Computed values

Crystal, System, Theory, Remark, "O-Ta ICOHP (avg.), added O attached to 2 Ta [eV]", Average O–Ta ICOBI of added O atoms coordinated to 2 Ta
"cubic TaN(100), initially unterminated, after 2.6 N/nm² were exchanged for 2 O each", "periodic surface cell, 0.77 nm² in area", r2SCAN+rVV10, "a rebuilt layer, which a real surface needn't reach; from a provisional projection; r2SCAN+rVV10's magnetism here may be an artefact; the starting surface has a lower form", -7.03, 0.90